DFT results

Si4O5N2/Si(001), added P atom (bonded to 3 Si at 2.24 to 2.30 Å; 0.9 Å into the Si from the interface) at a Si dangling bond (backed by three Si, a model of the Pb1 centre) with P in place of the Si (charge 0; 0.9 Å into the Si from the interface) in a stack; HSE06 ΔSCF (remark: atoms' shifts narrowly missed their lab check; one small model of the interface); P 2p3/2 peak position in binding energy (zero at the Si VBM, one-point experimental calibration) 128.28 eV
BN [F-43m], vacancy–Si complex (V_N–Si_B), charge 0, spin 1, about C3v symmetry, nucleus: N with 4 B at 1.56 to 1.58 Å, 3.39 Å from the atom with the most spin, mean of 3 alike; r2SCAN on HSE06 geometries; integrated spin magnetization in the atom's Voronoi volume 0.001 electrons
saddle point for the gas-phase Ta(CH3)3ClI + HI → Ta(CH3)3I2 + HCl protonolysis reaction, singlet path; ωB97X-D3(BJ); breaking tantalum–chlorine bond distance 2.55 Å; Mayer bond index of the breaking Ta···Cl bond 0.66; breaking hydrogen–iodine bond distance 1.79 Å; Mayer bond index of the breaking H···I bond 0.60; Ta···I separation in the nascent bond 2.98 Å; Mayer bond index for the forming Ta-I bond 0.53
non-crystalline In–Ga–Zn oxide with [In]:[Ga]:[Zn] = 1:3:6, Ga atom (bonded to 4 O; 3.87 Å from the defect) at an O vacancy with one H 2.5 Å away (charge -1; as H on metal; the missing O was bonded to 1 Ga and 2 Zn; the metals nearest to the vacant site are Zn at 1.3 Å, Ga at 1.7 Å, Ga at 2.8 Å, Zn at 2.9 Å and Zn at 3.4 Å); LAK on r2SCAN geometries (remark: such values missed their lab check; a learned potential made the glass; metals trap two of the electrons, and in HSE06 such forms are almost never as stable as charge +1; the sign means little, as η is near 1); nuclear quadrupole coupling constant C_Q of ⁷¹Ga -16.8 MHz
sinoite (Si2ON2), B incorporated on the O sublattice; DFT (r2SCAN); Bader charge of the B atom in charge state -3 -2.78 e
RuCl2(CO)3* + Al* → RuCl(CO)3* + AlCl* on the Al/Ru-terminated RuAl(110) surface; RPBE//rev-vdW-DF2; activation barrier with respect to the separately adsorbed reactants 0.41 eV
dissociation of Al(Me-amd)Cl2* into AlCl2* and Me-amd* on Ni2Al3(10-11) with Al termination, Me-amd: N,N'-dimethylacetamidinate; rev-vdW-DF2 (remark: this method puts whole depositions too far uphill); reaction energy with each species adsorbed separately 0.22 eV
monoclinic HfO2 [P2_1/c], Zr–La complex (Zr_Hf–La_Hf), net spin 1 μB at charge 0 and 0 μB at charge -1; DFT (r2SCAN) (remark: the host also self-traps holes; such energies were too low in their lab check); E_opt (vertical), hole photoionization to the valence band from charge 0 1.35 eV
the reaction SiIOH* → OH* + SiI* on Si-terminated tetragonal MoSi2(112); harmonic transition-state theory on rev-vdW-DF2 (remark: this method missed its lab check on barriers; the surface itself rearranges); common logarithm of the rate constant of the back reaction in s⁻¹ per site, at 300 °C and unit coverages 6.8
glassy HfSiO4, reaction Si-O + H2S → Si-SH + H-O of one molecule with one Si-O bond, at one 1.65 Å bond picked as typical, with the attacked Si bonded to 4 O, and the leaving O to 1 Si and 2 Hf at angles of 95° and 127° to the bond; r2SCAN+rVV10 (remark: this method missed its lab check on reaction energies; a learned potential made the glass; other bonds change too; the search is unsure in glasses with a metal; the molecule splits at another bond first); ΔE_rxn (vs. free molecule + empty glass, negative = favourable) 1.75 eV
WCl5 adsorbed on bare AlN(10-10), coverage 1.08 per nm², intact; HSE06-D3//r2SCAN+rVV10 (remark: not checked against measurements; at best metastable, as a reacted form is lower in r2SCAN+rVV10); electronic adsorption energy ΔE_ads, exothermic negative -6.21 eV
diffusion of the pair of substitutional B and a vacancy on Si sites along the (011) twin boundary in C54 TiSi2, with a the shortest axis and c the longest; DFT (r2SCAN) (remark: not checked against measurements); ΔE_m ([100]) 1.21 eV; ΔE_m ([01-1]) 0.88 eV; minimum migration barrier over directions, relative to the bulk value -0.09 eV; migration barrier in the easiest direction minus the bulk's, plus the segregation energy -0.44 eV
GaP, vacancy–Si complex (V_Ga–Si_Ga), charge +1, spin 3/2, about Cs symmetry; PBEsol on HSE06 geometries (remark: such values missed their lab check; the ground state is unsure; not a gapped ground state in this method; not corrected for spin contamination); axial ZFS D_SS from the spin-spin interaction alone 189 MHz; magnitude of the zero-field splitting parameter E (spin-spin contribution only) 0.00 MHz
the reaction cyclo[C(CH)CHCHCHCH]* → cyclo[C(C)CHCHCHCH]* + H* on Rh(100); optB88-vdW//rev-vdW-DF2 (remark: not checked against measurements); reaction energy with each species adsorbed separately 0.02 eV
reaction Ru(cymene)(chd)* → Ru(cyclo[C(CH(CH3)2)CHCHC(CH2)CHCH])(chd)* + H* on Ru(0001) precovered with 7.5 O per nm², 1.59 nm² cell, chd: 1,3-cyclohexadiene, cymene: p-cymene; harmonic transition-state theory on rev-vdW-DF2 (remark: this method missed its lab check on clean surfaces' barriers; includes a transfer of charge that depends on the cell, and is probably overstated; may be too fast, as any rise to the separated fragments isn't counted); log10(k_f/s⁻¹) at 200 °C 7.6; log10(k_f/s⁻¹) at 300 °C 8.4; log10(k_f/s⁻¹) at 400 °C 9.0
gaseous Co(iPr-amd)2⁺, triplet, cation of: bis(N,N'-diisopropylacetamidinato)cobalt; ωB97X-D3(BJ); net Hirshfeld charge on the Co atom 0.43 e; least positive Hirshfeld charge on one N,N'-diisopropylacetamidinato ligand 0.28 e; most positive Hirshfeld charge on one N,N'-diisopropylacetamidinato ligand 0.29 e; Hirshfeld N_α − N_β for the Co atom 1.78; lowest Hirshfeld spin population on one N,N'-diisopropylacetamidinato ligand 0.09; highest Hirshfeld spin population on one N,N'-diisopropylacetamidinato ligand 0.13